transition-state theory on rev-vdW-DF2//r2SCAN+rVV10 (no better than guessing on published processes) gives the initial uptake of (cyclopentadienyl)trimethoxohafnium with no inhibitor on bare copper(111) versus amorphous Al2O3, OH coverage 7.2 nm⁻² (precursor partial pressure 10 Pa) (remark: this method missed its lab check on sticking probabilities; first steps on ideal surfaces, not a film's selectivity; one patch of a glass that a learned potential made; the limits are for a further step that takes 1 s or no time; the slab has a lower form; this approach missed its lab check on selectivity) a lower limit of log10 of the uptake-rate ratio Cu(111)/Al2O3 at 350 °C of -8.4.